First-principles data

1. C7H8S in P21: r2SCAN+D3(BJ) calculated band gap 3.8 eV
2. Sr3Al2O6 in I4/mmm, tetragonal: LAK calculated band gap 2.8 eV [measured: Sr3Al2O6 (Pa-3): band gap = 6.3 eV]